{"formula": "SnSi2", "sg": "P3m1", "case": "neutral Si-on-Sn antisite (site 2 of 4), 36-atom host supercell, Sn-rich regime", "xc": "r²SCAN", "formation energy E_f [eV]": -0.46}
{"formula": "SnGeSSe", "sg": "Pmc21", "case": "sheet, 4 layers", "xc": "GLLB-SC", "calculated smallest direct gap [eV]": 1.296}
{"formula": "matlockite-type BaFCl(100) surface", "case": "8.9 Å slab", "xc": "vdW-DF-cx", "conduction band minimum below the vacuum level [eV]": 0.45}
{"formula": "Mg4La2KRbO8", "sg": "I4/mmm", "xc": "MACE-MPA-0 (machine-learned potential)", "volume per atom [Å³ per atom]": 15.9}
{"formula": "berndtite (SnS2)", "sg": "P-3m1", "case": "isolated sheet, 4-layer slab", "xc": "DFT-LDA", "ionisation energy [eV]": 6.55, "expt.": "SnS2 (P-3m1): ionisation energy = 6.44 eV (single crystal, 300 K, slight surface contamination, possible band bending, XPS)"}
{"formula": "RuPt3Ni2", "sg": "C2/m", "xc": "GGA-PBEsol", "enthalpy of formation [eV/atom]": 0.01}
{"formula": "HfZr4N5", "sg": "R-3m", "xc": "PET-MAD-S 1.6 (machine-learned potential)", "compression modulus [GPa]": 210}
{"formula": "Sr", "case": "slab model of the (10-10) surface, ≈11 Å thick, Sr → Pb substitution at the outermost Sr sites", "xc": "r²SCAN", "WF [eV]": 3.12}
{"formula": "rock-salt PbTe", "sg": "Fm-3m", "case": "(001) surface, 6.4 Å film", "xc": "GGA-PBEsol", "calculated smallest direct gap [eV]": 1.172, "expt.": "bulk PbTe (rocksalt, Fm-3m): smallest direct gap = 0.32 eV (300 K)"}
{"formula": "GeS2(0001) surface", "sg": "P3_221", "case": "9.2 Å slab", "xc": "MACE-MPA-0+D3(BJ) (machine-learned potential)", "specific surface energy [J/m2]": 0.61}
{"formula": "PtSnS2Se2", "sg": "C2/m", "case": "isolated sheet, 1-layer-thick film", "xc": "r²SCAN+rVV10+SOC", "ionisation energy [eV]": 5.76}
{"formula": "FeCo3", "sg": "Fm-3m", "xc": "GGA-PBE", "net magnetic moment μ [μ_B/atom]": 1.97}
{"formula": "MgLi2(100) surface", "sg": "Cmcm", "case": "9.8 Å slab", "xc": "PET-MAD-S 1.6 (machine-learned potential)", "specific surface energy [J/m2]": 0.59}
{"formula": "Co2Fe3Ti", "sg": "Cmmm", "xc": "GGA-PBE", "remark": "doubtful", "calculated energy gap [eV]": 0.00}
{"formula": "SnSiGeO6", "sg": "P1", "xc": "rigid-ion Morse (force field)", "volume per atom [Å³ per atom]": 16.2}
{"formula": "TcReAg2O8", "sg": "I-4", "xc": "r²SCAN", "volume per atom [Å³ per atom]": 13.7}
{"formula": "ScLaTe3", "sg": "P3m1", "xc": "PBE+D3(BJ)", "cell parameter a [Å]": 4.564, "length of lattice vector c [Å]": 10.49, "calculated density [g cm⁻³]": 4.972, "mean nearest-neighbour (NN) spacing [Å]": 2.890, "mean interatomic distance between scandium and its 4 nearest neighbouring atoms [Å]": 2.800}
{"formula": "WB", "sg": "C2/c", "xc": "DFT-LDA", "density of states within about 0.4 eV of the Fermi energy [states/eV per atom]": 0.315}
{"formula": "In3Ga9Te2SeS9", "sg": "P31m", "xc": "HSEsol", "calculated largest Eg near the Fermi energy [eV]": 1.624, "calculated electronic gap between occupied and empty levels [eV]": 1.624}
{"formula": "BeZrSi(11-20) surface", "sg": "P6_3/mmc", "case": "9.3 Å slab", "xc": "GGA-PBEsol", "mean nearest-neighbour (NN) spacing [Å]": 2.353, "height difference between the highest and lowest nuclei in the film [Å]": 7.613, "minimum atomic pair distance r_min [Å]": 2.140}
{"formula": "Zn3HgCdS5", "sg": "R3m", "xc": "SevenNet-0 (machine-learned potential)", "remark": "without LO-TO splitting", "highest Γ-point phonon frequency [cm-1]": 303}
{"formula": "rutile NiF2", "sg": "P42/mnm", "case": "neutral H interstitial, 24-atom cell", "xc": "GGA-PBE", "largest displacement of a host atom [Å]": 0.554}
{"formula": "ordered GaP0.5As0.5(100) surface", "sg": "C2/m", "case": "19.7 Å slab", "xc": "PBEsol+D3", "ionisation energy [eV]": 4.57}
{"formula": "Al3GaIn2Sb6", "sg": "Cm", "xc": "optB88-vdW", "volume per atom [Å³ per atom]": 32.5}